Simulation summary

According to PBEsol, the sodium strontium phosphide NaSrP (space group No. 166) (remark: doubtful) has an orientationally averaged effective hole mass (harmonic average) of 0.568 m0.
According to MS1, SnMgSeTe (space group No. 186) has an orientationally averaged effective hole mass (harmonic average) of 0.470 m0.
According to HISS, K2NaLiCu4Se4 (space group No. 12) has an orientationally averaged effective hole mass (harmonic average) of 0.307 m0, a shear modulus (VRH average) of 22.38 GPa, a VRH Young's modulus of 56.72 GPa, a Γ-point frequency of the computational cell's topmost phonon branch of 230.0 cm^-1, a Poisson's ratio (Voigt–Reuss–Hill average) of 0.267 and a longitudinal wave velocity of the polycrystalline aggregate of 4.001 km s⁻¹.
At the BEEF-vdW level, the magnesium arsenide MgAs4 (space group No. 14) (remark: doubtful: the gap is so narrow that the bands may be inverted) shows an orientationally averaged effective hole mass (harmonic average) of 0.293 m0.
According to TASK, Ga2Al2P3Sb (space group No. 8) has an orientationally averaged effective hole mass (harmonic average) of 0.269 m0.
According to PBEsol+D3, the magnesium mercury zinc telluride Mg4HgZnTe6 (space group No. 156) has an orientationally averaged effective hole mass (harmonic average) of 0.230 m0.
At the WC level, the rubidium bismuth telluride RbBiTe2 (space group No. 166) (remark: doubtful) shows an orientationally averaged effective hole mass (harmonic average) of 0.832 m0.
According to PBEsol, KLaPo2 (space group P63/mmc) has an orientationally averaged effective hole mass (harmonic average) of 0.468 m0, a shear modulus (VRH average) of 13.08 GPa, a VRH Young's modulus of 33.20 GPa, a C11 of 42.29 GPa and a C12 of 16.63 GPa.
According to mBJ, Mg2Cd3S4Se (space group No. 160) has an orientationally averaged effective hole mass (harmonic average) of 0.630 m0.
At the AM05+U level, the lead titanium oxide PbTi2O5 (space group No. 59) shows an orientationally averaged effective hole mass (harmonic average) of 1.581 m0.
According to optB88-vdW, BaSrAsI (space group No. 160) (remark: doubtful) has an orientationally averaged effective hole mass (harmonic average) of 0.660 m0.
At the r²SCAN level, the cesium silver osmium oxide CsAgOsO4 (space group No. 82) shows an orientationally averaged effective hole mass (harmonic average) of 3.325 m0.
At the r²SCAN level, Mg4Hg2TeS5 (space group No. 1) shows an orientationally averaged effective hole mass (harmonic average) of 0.515 m0, a Γ-point frequency of the computational cell's topmost phonon branch of 360.8 cm^-1 and an excess enthalpy over a mechanical mixture of Cc Mg2HgTe3 and Cc Mg2HgS3 of 27.69 meV atom⁻¹.
At the r2SCAN+D4 level, the silver zinc gallium sulfide AgZn2GaS4 (space group No. 121) shows an orientationally averaged effective hole mass (harmonic average) of 0.604 m0.
According to TM, the strontium tin telluride SrSn2Te3 (space group No. 164) has an orientationally averaged effective hole mass (harmonic average) of 0.178 m0.
According to LAK, the ruthenium phosphide RuP4 (space group No. 20) has an orientationally averaged effective hole mass (harmonic average) of 0.444 m0.